Pt1 Sb1 Si1 (Pbca) | Boltzmann equation in r2SCAN+rVV10 | off-diagonal share of the lattice thermal conductivity at 300 K from r2SCAN Boltzmann transport: 0.53 % | anisotropy factor κ_lat(max)/κ_lat(min) at T = 300 K from the BTE with the r2SCAN meta-GGA: 1.69 | minimum principal component of κph(300 K) from the BTE at the r²SCAN level: 12.53 W/(m·K) | mean ratio of phonon line width to phonon frequency at 300 K (DFT-BTE, r2SCAN): 0.47 % | direction-averaged lattice thermal conductivity κL at 300 K from dispersion-corrected r2SCAN: 16.6 W/(m·K)
Se7 Sr3 Th1 (Imm2) | Boltzmann equation in r2SCAN+rVV10 | off-diagonal share of the lattice thermal conductivity at 300 K from r2SCAN Boltzmann transport: 14.30 % | anisotropy factor κ_lat(max)/κ_lat(min) at T = 300 K from the BTE with the r2SCAN meta-GGA: 1.29 | minimum principal component of κph(300 K) from the BTE at the r²SCAN level: 1.07 W/(m·K) | mean ratio of phonon line width to phonon frequency at 300 K (DFT-BTE, r2SCAN): 2.92 % | orientation-averaged phonon thermal conductivity at 300 K from r²SCAN Boltzmann transport calculations: 1.20 W/(m·K)
Al1 B1 Cu2 Se4 (I-4) | Boltzmann equation in r2SCAN | off-diagonal share of the lattice thermal conductivity at 300 K from r2SCAN Boltzmann transport: 2.58 % | anisotropy factor κ_lat(max)/κ_lat(min) at T = 300 K from the BTE with the r2SCAN meta-GGA: 1.10 | lowest directional κL at 300 K (r2SCAN): 4.87 W/(m·K) | mean ratio of phonon line width to phonon frequency at 300 K (DFT-BTE, r2SCAN): 1.96 % | orientation-averaged phonon thermal conductivity at 300 K from r²SCAN Boltzmann transport calculations: 5.04 W/(m·K)
Sc2TeSe2 (Immm) | Boltzmann equation in r2SCAN | off-diagonal share of the lattice thermal conductivity at 300 K from r2SCAN Boltzmann transport: 2.11 % | anisotropy factor κ_lat(max)/κ_lat(min) at T = 300 K from the BTE with the r2SCAN meta-GGA: 1.62 | minimum principal component of κph(300 K) from the BTE at the r²SCAN level: 4.44 W/(m·K) | mean relative phonon linewidth at 300 K (r2SCAN): 2.1 % | orientation-averaged phonon thermal conductivity at 300 K from r²SCAN Boltzmann transport calculations: 6.10 W/(m·K)
ZnInAlTe4 (I-4) | Boltzmann equation in r2SCAN | off-diagonal share of the lattice thermal conductivity at 300 K from r2SCAN Boltzmann transport: 0.94 % | r2SCAN anisotropy ratio (max/min) of the lattice thermal conductivity κL at 300 K: 1.18 | lowest directional κL at 300 K (r2SCAN): 4.54 W/(m·K) | mean relative phonon linewidth at 300 K (r2SCAN): 0.9 % | orientation-averaged phonon thermal conductivity at 300 K from r²SCAN Boltzmann transport calculations: 4.82 W/(m·K)
Br1 Pr1 Se1 (P21/c) | Boltzmann equation in r2SCAN+rVV10 | off-diagonal share of the lattice thermal conductivity at 300 K from r2SCAN Boltzmann transport: 12.00 % | lattice thermal conductivity anisotropy κ_max/κ_min at 300 K (dispersion-corrected r2SCAN): 1.72 | lowest directional κL at 300 K (r2SCAN+vdW): 0.93 W/(m·K) | mean relative phonon linewidth at 300 K (dispersion-corrected r2SCAN): 2.4 % | orientation-averaged phonon thermal conductivity at 300 K from r²SCAN Boltzmann transport calculations: 1.30 W/(m·K)
lithium borocarbide (P63/mmc) | Boltzmann equation in r2SCAN | off-diagonal share of the lattice thermal conductivity at 300 K from r2SCAN Boltzmann transport: 0.40 % | anisotropy factor κ_lat(max)/κ_lat(min) at T = 300 K from the BTE with the r2SCAN meta-GGA: 4.76 | minimum principal component of κph(300 K) from the BTE at the r²SCAN level: 27.08 W/(m·K) | mean ratio of phonon line width to phonon frequency at 300 K (DFT-BTE, r2SCAN): 0.70 % | orientation-averaged phonon thermal conductivity at 300 K from r²SCAN Boltzmann transport calculations: 94.89 W/(m·K) | average lattice thermal conductivity at 300 K for a grain size of 20 nm (r2SCAN): 28.23 W/(m·K)
Mn1 O6 Sb1 Sr2 (I4/m) | Boltzmann equation in r2SCAN | off-diagonal share of the lattice thermal conductivity at 300 K from r2SCAN Boltzmann transport: 9.06 % | mean relative phonon linewidth at 300 K (r2SCAN): 2.9 %
Ba2 Cd1 Se3 (Pnma) | Boltzmann equation in r2SCAN+rVV10 | off-diagonal share of the lattice thermal conductivity at 300 K from r2SCAN Boltzmann transport: 9.91 % | lattice thermal conductivity anisotropy κ_max/κ_min at 300 K (dispersion-corrected r2SCAN): 1.79 | lowest directional κL at 300 K (r2SCAN+vdW): 1.08 W/(m·K) | mean relative phonon linewidth at 300 K (dispersion-corrected r2SCAN): 1.8 % | orientation-averaged phonon thermal conductivity at 300 K from r²SCAN Boltzmann transport calculations: 1.42 W/(m·K)
Ga1 Lu1 O3 (P63cm) | Boltzmann equation in r2SCAN | off-diagonal share of the lattice thermal conductivity at 300 K from r2SCAN Boltzmann transport: 4.03 % | anisotropy factor κ_lat(max)/κ_lat(min) at T = 300 K from the BTE with the r2SCAN meta-GGA: 1.20 | lowest directional κL at 300 K (r2SCAN): 14.27 W/(m·K) | mean ratio of phonon line width to phonon frequency at 300 K (DFT-BTE, r2SCAN): 1.86 % | orientation-averaged phonon thermal conductivity at 300 K from r²SCAN Boltzmann transport calculations: 15.21 W/(m·K)
Ca1 Ga2 Te4 (Cccm) | Boltzmann equation in r2SCAN | off-diagonal share of the lattice thermal conductivity at 300 K from r2SCAN Boltzmann transport: 9.09 % | anisotropy factor κ_lat(max)/κ_lat(min) at T = 300 K from the BTE with the r2SCAN meta-GGA: 2.31 | lowest directional κL at 300 K (r2SCAN): 0.81 W/(m·K) | mean ratio of phonon line width to phonon frequency at 300 K (DFT-BTE, r2SCAN): 3.06 % | orientation-averaged phonon thermal conductivity at 300 K from r²SCAN Boltzmann transport calculations: 1.18 W/(m·K)
As1 Cd2 I1 (Pna21) | Boltzmann equation in r2SCAN+rVV10 | off-diagonal share of the lattice thermal conductivity at 300 K from r2SCAN Boltzmann transport: 30.00 % | anisotropy factor κ_lat(max)/κ_lat(min) at T = 300 K from the BTE with the r2SCAN meta-GGA: 1.31 | minimum principal component of κph(300 K) from the BTE at the r²SCAN level: 0.39 W/(m·K) | mean ratio of phonon line width to phonon frequency at 300 K (DFT-BTE, r2SCAN): 7.80 % | direction-averaged lattice thermal conductivity κL at 300 K from dispersion-corrected r2SCAN: 0.50 W/(m·K)
ZnBeGe2N4 (I-4) | Boltzmann equation in r2SCAN | off-diagonal share of the lattice thermal conductivity at 300 K from r2SCAN Boltzmann transport: 0.20 % | r2SCAN anisotropy ratio (max/min) of the lattice thermal conductivity κL at 300 K: 1.22 | lowest directional κL at 300 K (r2SCAN): 47.36 W/(m·K) | mean relative phonon linewidth at 300 K (r2SCAN): 0.3 % | orientation-averaged phonon thermal conductivity at 300 K from r²SCAN Boltzmann transport calculations: 50.84 W/(m·K)
Be1 Te2 Zn1 (P-4m2) | Boltzmann equation in r2SCAN+rVV10 | off-diagonal share of the lattice thermal conductivity at 300 K from r2SCAN Boltzmann transport: 0.19 % | anisotropy factor κ_lat(max)/κ_lat(min) at T = 300 K from the BTE with the r2SCAN meta-GGA: 1.20 | minimum principal component of κph(300 K) from the BTE at the r²SCAN level: 18.86 W/(m·K) | mean ratio of phonon line width to phonon frequency at 300 K (DFT-BTE, r2SCAN): 0.50 % | orientation-averaged phonon thermal conductivity at 300 K from r²SCAN Boltzmann transport calculations: 21.38 W/(m·K)
Ba3 Ga3 N5 (C2/c) | Boltzmann equation in r2SCAN | off-diagonal share of the lattice thermal conductivity at 300 K from r2SCAN Boltzmann transport: 25.09 % | mean relative phonon linewidth at 300 K (r2SCAN): 2.3 %
Be4 Se1 Te3 (P-4m2) | Boltzmann equation in r2SCAN+rVV10 | off-diagonal share of the lattice thermal conductivity at 300 K from r2SCAN Boltzmann transport: 0.18 % | anisotropy factor κ_lat(max)/κ_lat(min) at T = 300 K from the BTE with the r2SCAN meta-GGA: 1.42 | minimum principal component of κph(300 K) from the BTE at the r²SCAN level: 33.13 W/(m·K) | mean ratio of phonon line width to phonon frequency at 300 K (DFT-BTE, r2SCAN): 0.31 % | orientation-averaged phonon thermal conductivity at 300 K from r²SCAN Boltzmann transport calculations: 42.31 W/(m·K) | direction-averaged lattice thermal conductivity κL for 20 nm grains at 300 K from dispersion-corrected r2SCAN: 6.41 W/(m·K)